{"compound": "4H-SiC with SiO2 films on its polar faces (model 3)", "system": "C atom (bonded to 1 H at 1.10 Å and 3 Si at 1.92 to 1.97 Å; bonded to the added H; 3.8 Å into the 4H-SiC from the interface at the Si face (0001) of 4H-SiC) at interstitial H (charge +1; 4.5 Å into the 4H-SiC from the interface at the Si face (0001) of 4H-SiC) in a stack", "method": "HSE06 hybrid DFT", "remark": "one small model of the interface", "intrinsic-atomic-orbital (IAO) charge of C (ground state) [e]": -1.00}